| Crystal | Symmetry | Theory | Plasma energy [eV] | rms electron group velocity at EF [×10⁵ m/s] | Figure of merit ρ0λ [×10⁻¹⁶ Ω m²] | ωp,min [eV] | Maximum plasma frequency [eV] | Figure of merit ρλ along the optimal transport axis [×10⁻¹⁶ Ω m²] |
|---|---|---|---|---|---|---|---|---|
| Ag1 Na4 | I4_1/a | r2SCAN | 4.14 | 7.40 | 21.8 | 4.12 | 4.17 | 21.7 |
| Hf2NiSb | P21/m | r2SCAN | 3.02 | 3.14 | 18.4 | 2.23 | 4.02 | 10.7 |